First-principles data

* orthorhombic Cr<sub>2</sub>MoSi in Ama2, #40: r²SCAN (remark: doubtful) formation energy referenced to the Pm-3n phases of Mo<sub>3</sub>Si and Cr<sub>3</sub>Si 58.60 meV/atom